DFT results

SnFe2S4 (P-42m, #111) by r2SCAN → formation energy -0.50 eV atom⁻¹
Ge2Si4As (P-3m1, #164) by r²SCAN+D4 → formation energy 0.00 eV atom⁻¹
rock-salt YSb by r²SCAN+rVV10 → formation energy -1.41 eV atom⁻¹ [measured: formation enthalpy = -50 kcal/mol (NaCl type)]
Al15Co17 (P4/mmm, #123) by r2SCAN → formation energy -0.49 eV atom⁻¹
Cu5V2O8 (P-4) by r²SCAN+U → formation energy -1.40 eV atom⁻¹
WPtO4 (Cmmm, #65) by r²SCAN+U → formation energy -1.41 eV atom⁻¹
Ag7Co7Au6Rh6O26 (R-3) by r²SCAN+U → formation energy -0.85 eV atom⁻¹
HgWS2 (P-3m1) by r²SCAN+rVV10 → formation energy -0.67 eV atom⁻¹
WTaO2F4 (I4/m, #87) by r²SCAN+U → formation energy -2.79 eV atom⁻¹
SnInSbO6 (P42nm, #102) by r2SCAN → formation energy -1.77 eV atom⁻¹
Mo4BiLu7O24 (P2, #3) by r²SCAN+U → formation energy -2.95 eV atom⁻¹
Ga2SbP (I-42d) by r2SCAN → formation energy -0.34 eV atom⁻¹